First-principles data

Hg2STe in I-42d by PET-MAD-S 1.6 (machine-learned potential) => formation energy -0.20 eV/atom
Ga3AlPAs3 in R3m, -2.4% biaxial strain in the (11-20) plane by DFT-HSE06 => volume 21.5 Å³ per atom
Pd5Ag3 in Cmmm, +1.6% uniaxial strain along [010], other dimensions held by PET-OMAD-S (machine-learned potential) => lowest zone-center optical phonon frequency (negative if imaginary) 89.60 cm-1
NaAg3Br3I in P4/mmm by DFT-PBEsol => isotropic aggregate VS 1.391 km/s, Debye temperature ΘD from the average sound velocity 160.6 K
Nb-Pd compound Nb2Pd in #69 by DFT-r2SCAN => calculated band gap Eg 0.00 eV
Sr-Rh-Ga compound SrRhGa3 in #107 by DFT (LDA) => calculated band gap Eg 0.00 eV
Pb8SSe6Te in #65 by PET-OMAD-S (machine-learned potential) => lowest zone-center optical phonon frequency (negative if imaginary) 23.76 cm-1
yttrium zinc aluminum silicide (YZn2AlSi) in #44 by DFT-r2SCAN => calculated band gap Eg 0.00 eV
SrCuF4 in I4/mcm by SCAN => net magnetic moment μ 0.17 μB/atom
AgZnAsSe4 in I-4 by SevenNet-l3i5 (machine-learned potential) => bulk elastic modulus 24 GPa
calcium aluminum sulfide (CaAl2S4) in #166, [1-100]–[0001] shear strain: +4.5% by PBEsol+D3(BJ) (remark: without LO-TO splitting) => top zone-centre optical mode 595 cm-1
Co-Ni-Cu compound CoNiCu in #99 by DFT-PBEsol => volume 10.7 Å³ per atom
calcium silver indium silicide (CaAgInSi2) in #119 by DFT-r2SCAN (remark: without LO-TO splitting) => top zone-centre optical mode 456 cm-1
Li2MgGeSeS3 in #1 by r2SCAN+SOC => enthalpy of mixing ΔH_mix from the I-4 end members Li2MgGeS4 and Li2MgGeSe4 3.158 meV per atom
barium strontium tin nitride (BaSrSn2N4) in #82 by DFT-PBEsol => volume 17.5 Å³ per atom
GaAl3AsBi3 in P3m1 by DFT-HSE06 => bulk elastic modulus 49 GPa
Si3GeS6Se2 in #1 by DFT-r2SCAN => electron effective mass m* 0.96 m_e
mercury tin selenide (HgSnSe) in #156 by DFT-HSE06 => calculated direct band gap 1.093 eV, hole effective mass (harmonic mean over directions) 0.379 m_e, modulus of rigidity (Hill average) 5.65 GPa, isotropic Young's modulus in the Voigt–Reuss–Hill (VRH) scheme 15.32 GPa, elastic constant C11 44.37 GPa, elastic constant C12 23.93 GPa
Sc2CH2 in #164 by rMS-RPBEl => DOS within ~0.2 eV of EF 0.116 states/eV per atom
TiSiC2 in #156 by PET-OMAD-S (machine-learned potential) => modulus of rigidity (Hill average) 79.67 GPa, isotropic Young's modulus in the Voigt–Reuss–Hill (VRH) scheme 208.3 GPa, elastic constant C11 325.2 GPa, elastic constant C12 109.6 GPa, elastic constant C13 130.4 GPa, elastic constant C33 242.3 GPa
Sb3PS2Se4 in #8 by r2SCAN+D3(BJ) (remark: doubtful: it relaxed to a cell whose proportions differ from the given one's by over 8%) => volume 26.9 Å³ per atom
Mn-Co-Sn compound MnCo2Sn in #225, (001) biaxial strain, ε = -3% by PBEsol+SOC => DOS within ~0.2 eV of EF 0.352 states/eV per atom, largest single-site spin moment (m_max) 3.128 μB, largest single-atom μ_orb (magnitude) 0.032 μB [lab value: unstrained MnCo2Sn (L2_1, Fm-3m): ordered moment = 3.6 μB (for Mn)]
Ba3SrTa2O9 in P-3m1 by DFT-r2SCAN (remark: without LO-TO splitting) => top zone-centre optical mode 838 cm-1
NaCaAt3 in #194 by HLE17 => hole effective mass (harmonic mean over directions) 1.157 m_e
TiAu5 in P-62m by HISS => elastic constant C44 29.22 GPa, Poisson's ratio from the Hill-averaged bulk and shear moduli 0.385, speed of sound (longitudinal, polycrystalline) 3.545 km/s, isotropic aggregate VS 1.531 km/s, Debye temperature ΘD from the average sound velocity 200.2 K
Rb3MoO3F3 in R3 by DFT-r2SCAN (remark: without LO-TO splitting) => top zone-centre optical mode 904 cm-1
Mg4AsPN6 in #8 by DFT (LDA) => electron effective mass m* 0.34 m_e
MgHg4STe4 in #44, -2% [001] uniaxial strain by N12 => lowest zone-center optical phonon frequency (negative if imaginary) 13.31 cm-1
Ni-Pd-Pt compound Ni4PdPt3 in #139 by DFT-PBEsol => bulk elastic modulus 241 GPa
PbCd3Se3Te in #25, (010) biaxial strain, ε = +1.5% by DFT-PBEsol => lowest zone-center optical phonon frequency (negative if imaginary) 22.77 cm-1, direction-averaged optical dielectric constant 7.872, zero-frequency electronic refractive index (directional average) 2.806
VS2 in R3m, -2.4% uniaxial strain along [1-100] by PBEsol+SOC => net magnetic moment μ 0.23 μB/atom
magnesium zinc oxide (Mg2ZnO3) in #139, +1.2% [110] uniaxial strain by DFT-r2SCAN => calculated direct band gap 4.144 eV